compound  symmetry  theory  remark  excess enthalpy over a mechanical mixture of C2/c MgHgSe2 and C2/c CdHgSe2 [meV/atom]
CdHg4Mg3Se8  C2  r²SCAN  doubtful: it includes the strain energy of another functional's geometry  1.535